DFT results

PBE run on ZrHfGe2Si2 (C2) finished: electronic density of states near the Fermi level (within about 0.2 eV) = 0.323 states/eV per atom